Q: What does HSE06@PBE give for monoclinic PbAg2O2 (C2/c) (uniaxial strain ε = -3% along [100])?
A: The calculated energy gap is 2.4 eV.